Computed values

When a (001)-oriented Cr2Zr surface in #141 is calculated with r²SCAN, the WF is 3.63 eV. When a (312)-oriented In4Se surface in #87 is calculated with r2SCAN+rVV10, the WF is 4.08 eV. When the (10-10) surface of MgHfTaN3 in P63mc is calculated with r²SCAN, the WF is 3.12 eV. We ran r²SCAN on a (11-20)-oriented NbZr2 surface in #164 and found that its WF is 4.23 eV. We ran r²SCAN on the (30-31) surface of Mn3Pt in P63/mmc and found that its WF is 4.31 eV. When a (02-21)-oriented Pt2B surface in #166 is calculated with r2SCAN+rVV10, the WF is 5.45 eV. When the (10-10) surface of Nd5Bi3 in P63/mcm is calculated with r2SCAN+rVV10, the WF is 3.60 eV. We ran r²SCAN on the (11-1) surface plane of divanadium hydride (V2H) in #12 and found that its WF is 4.78 eV. We ran r²SCAN on a (001)-oriented IrRhOs2SrB4 surface in #3 and found that its WF is 3.27 eV. We ran r²SCAN on a (041)-oriented CoVScB6 surface in #55 (spin-restricted) and found that its WF is 4.54 eV. We ran r²SCAN on the (211) surface of LiGe in P4/mmm and found that its WF is 3.76 eV. We ran r²SCAN on the (111) surface of Co3Ni in Pm-3m and found that its WF is 4.98 eV. We ran r²SCAN on a (111)-oriented PtFe3 surface in #223 and found that its WF is 4.26 eV. When a (131)-oriented PtSi2P2 surface in #15 is calculated with r²SCAN, the WF is 5.06 eV. We ran r²SCAN on the (150) surface of Sr2LaO3 in Immm and found that its WF is 2.80 eV. When a (111)-oriented C54 titanium disilicide surface in #70 is calculated with r²SCAN, the WF is 4.52 eV. In the lab, TiSi2 (Fddd) shows a work function of 4 eV.